* Zn₉Pd₂Y₃ in Immm, orthorhombic: r2SCAN mean Bader charge (Y) 1.67 e, mean Bader charge (Pd) -0.91 e, mean Bader charge (Zn) -0.35 e
* Ni₄CaP₂ in P4₂/mnm, tetragonal: r2SCAN mean Bader charge (Ca) 1.35 e, mean Bader charge (Ni) 0.02 e, mean Bader charge (P) -0.72 e